{"formula": "ordered PbS₀.₅Se₀.₂₅Te₀.₂₅", "sg": "Cmmm", "case": "-2% uniaxial strain along [010]", "xc": "DFT (PBEsol)", "V/N [Å³ per atom]": 27.9}
{"formula": "Na₉Ga₄", "sg": "Cmcm", "xc": "PET-OMat-S (machine-learned potential)", "shear modulus (VRH average) [GPa]": 5.96, "Hill Young's modulus E_H [GPa]": 15.82, "isotropic Poisson ratio (VRH)": 0.326, "longitudinal wave velocity of the polycrystalline aggregate [km s⁻¹]": 3.162, "transverse elastic wave velocity in the polycrystal [km s⁻¹]": 1.607, "Debye temperature Θ_D from the average sound velocity [K]": 179.0}